Computed values

r2SCAN predicts that Mo6Ti(001) surface [Fmmm] (15.4 Å thick film) has a N(E) within ~0.2 eV of EF of 0.753 states/eV per atom.
r2SCAN gives Au4Ba3Cu2(010) surface [C2/m] (6.9 Å thick film) a N(E) within ~0.2 eV of EF of 0.356 states/eV per atom.
r2SCAN gives Al4Cu2Fe(0001) surface [R-3m] (19.7 Å thick film) a N(E) within ~0.2 eV of EF of 0.340 states/eV per atom, a near-EF spin polarization of 18.79 % and a largest local magnetic moment (spin contribution) of 1.402 Bohr magnetons.
PBEsol gives a slab model of the (110) surface of InMg3Zn2 (roughly 9 angstroms thick, using the ordered phase's crystallographic axes, outermost magnesium atoms replaced by calcium) a N(E) within ~0.2 eV of EF of 0.425 states/eV per atom.
PBEsol predicts that D022 MoNi3(100) surface (5.3 Å thick film) has a N(E) within ~0.2 eV of EF of 1.164 states/eV per atom.
r2SCAN predicts that CaCoGe2Ni(100) surface [I-4m2] (4.0 Å thick film) has a N(E) within ~0.2 eV of EF of 0.620 states/eV per atom, a near-EF spin polarization of -18.72 % and a largest local magnetic moment (spin contribution) of 1.789 Bohr magnetons.
LDA predicts that AgPd2Sn2(10-10) surface [P-3m1] (7.8 Å thick film) has a N(E) within ~0.2 eV of EF of 0.394 states/eV per atom.
vdW-DF-C09 predicts that MoTa2W4 [Cm] has a N(E) within ~0.2 eV of EF of 0.410 states/eV per atom.
PBEsol predicts that CoHfPt2(100) surface [I4/mmm] (7.8 Å thick film) has a N(E) within ~0.2 eV of EF of 0.883 states/eV per atom, a near-EF spin polarization of -47.81 % and a largest local magnetic moment (spin contribution) of 1.779 Bohr magnetons.
PBEsol gives the (100) surface of Zr2Zn3 [Fdd2] (4.6 Å film) a N(E) within ~0.2 eV of EF of 0.913 states/eV per atom.
EV93 gives a slab model of the (10-10) surface of AlMn2O6 (roughly 8 angstroms thick, using the ordered phase's crystallographic axes, outermost manganese atoms replaced by zinc) a N(E) within ~0.2 eV of EF of 0.801 states/eV per atom, a near-EF spin polarization of 29.98 % and a largest local magnetic moment (spin contribution) of 2.071 Bohr magnetons.
PBEsol gives AlCo2Cu2 [R-3m] a N(E) within ~0.2 eV of EF of 0.840 states/eV per atom, a Hill-averaged shear modulus GH of 84.85 GPa, a Young's modulus E in the Hill approximation of 221.2 GPa, a C11 of 328.1 GPa, a C12 of 117.0 GPa and a C13 of 106.4 GPa.
LDA predicts that Co4Cu(0001) surface [R-3m] (10.1 Å thick film) has a N(E) within ~0.2 eV of EF of 0.643 states/eV per atom, a near-EF spin polarization of -46.39 % and a largest local magnetic moment (spin contribution) of 1.660 Bohr magnetons.
optB88-vdW predicts that Al4Pt2Rh(0001) surface [R-3m] (13.7 Å thick film) has a N(E) within ~0.2 eV of EF of 0.129 states/eV per atom.
PBEsol predicts that Mn5Rh(10-10) surface [P-62m] (15.1 Å thick film) (remark: doubtful: the cells may be in different spin or electronic states, so their differences needn't come from the stated change) has a N(E) within ~0.2 eV of EF of 1.303 states/eV per atom.
HSE06 gives Fe2Ir [C2/m] a N(E) within ~0.2 eV of EF of 0.363 states/eV per atom, a near-EF spin polarization of -24.36 % and a largest local magnetic moment (spin contribution) of 3.310 Bohr magnetons.